First-principles data

crystal, symmetry, case, method, remark, ⁶⁷Zn Fermi contact parameter a [MHz], axial hyperfine parameter b(⁶⁷Zn) (where A∥ = a + 2b) [MHz]
wurtzite ZnO, P63mc, "substitutional Mg impurity at the Zn site complexed with a vacant Zn site (MgZn–VZn), charge -1, spin 1/2, about Cs symmetry, nucleus: Zn with 4 O at 1.96 to 1.99 Å, 4.81 Å from the atom with the most spin, mean of 2 alike", DD-PBE0 on HSE06 geometries, the isotropic part lacks core polarization, -1.55, 0.32